Computed values

| Formula | Space group | System | Method | Remark | Result |
|---|---|---|---|---|---|
| InFeF$_6$ | R$\bar{3}$m, No. 166 | - | r2SCAN | not the ground state | lowest optical phonon at the zone centre (negative if imaginary) -120.6 cm⁻¹ |
| CrGaB2O6 | R-3 | spins parallel | r2SCAN | - | magnetic moment 0.30 μB per atom |
| GeSi7 | R-3m | +1.6% biaxial strain in the (0001) plane | HSE06 | - | density of states within about 0.2 eV of the Fermi level 0.376 states/eV per atom; energy relative to the unstrained cell 5.613 meV/atom; mean in-plane stress, positive in tension 2.458 GPa |
| Ni$_5$Co$_2$Ru$_3$ | R$\bar{3}$m, No. 166 | - | PBEsol | - | density 10.44 g/cm³; mean distance to the nearest neighbour 2.411 Å; lattice constant a 4.001 Å; lattice constant c 24.59 Å; mean distance from the Ni site to its first shell of neighbours 2.538 Å |
| Ga$_5$In$_3$Se$_5$S$_3$ | P3m1, No. 156 | - | rev-vdW-DF2 | - | hole mass (harmonic mean over directions) 0.218 m_e |
| SnCd$_4$Ca$_5$ | P4/mmm, No. 123 | - | r²SCAN+SOC | - | density of states within about 0.2 eV of the Fermi level 0.565 states/eV per atom |
| SrFeSn3 | I4mm | - | PET-OMat-S (machine-learned potential) | - | lowest optical phonon at the zone centre (negative if imaginary) 59.85 cm⁻¹ |
| YAlCO | P63mc | - | PBEsol | without LO-TO splitting | highest zone-center phonon 773 cm⁻¹ |